Computed values

r2SCAN+rVV10 run on a free-standing (101) film of 6 cation layers cut from tetragonal (P42/nmc) Hf0.5Zr0.5O2, indexed on a 3.6 × 3.6 × 5.2 Å cell, Hf and Zr in alternate planes, bare, doped with 1 Si for Hf per 45 Å² cell, dopants in the outermost cation layer (remark: not checked against measurements; the doped film is only metastable) finished: solution energy (taking up α-cristobalite and giving off monoclinic HfO2) = 0.657 eV per Si, change on doping in the vacuum-level step (face near the dopants minus far face) = 0.88 eV
one-shot HSE06 on r2SCAN+rVV10 orbitals and geometries run on a free-standing (001) film of 6 cation layers cut from polar orthorhombic (Pca21) HfO2, polar axis c, 1×2 cell, with 2 × (OH⁻ added on the positive face and H⁺ added on the negative face), doped with 1 Si for Hf per 52 Å² cell, dopants in the outermost cation layer at the polarization's negative face (remark: not checked against measurements; includes a lasting rearrangement of the host) finished: solution energy (taking up α-cristobalite and giving off monoclinic HfO2) = -0.831 eV per Si